Calculations on ordered Hf0.25Zr0.75CoZn (#8) with r2SCAN yield a mean distance from Zr to its 15 nearest neighbours of 2.971 Å and a mean distance from Hf to its 15 nearest neighbours of 2.966 Å.

Calculations on Hf2Fe2Cu (#15) with HSE06 yield a density of states within about 0.4 eV of the Fermi level of 0.477 states/eV per atom.

With HSE06, we obtain for the (11-20) surface of In2TeSe (R-3m) (4.2 Å film) a density of states within about 0.2 eV of the Fermi level of 0.280 states/eV per atom.

With optB88-vdW, we obtain for Nb8Mn (I4/mmm) a density of states within about 0.2 eV of the Fermi level of 1.166 states/eV per atom.